{"compound": "Zn3S2Se", "space_group": "P63mc", "method": "WC", "atomic volume [Å3/atom]": 20.7}
{"compound": "ScAlN2", "space_group": "I-42d", "method": "PET-MAD-S 1.6+D3(BJ) (machine-learned potential)", "atomic volume [Å3/atom]": 12.2}
{"compound": "Ba2Sm2Fe4O11", "space_group": "Cmmm", "method": "PBE+U", "a [angstrom]": 8.018, "b [angstrom]": 15.65, "lattice constant c [angstrom]": 3.930}
{"compound": "TiVGe2Si2", "space_group": "C2", "method": "revPBE", "remark": "doubtful: it includes the strain energy of another functional's geometry", "E_f [eV per atom]": -0.32}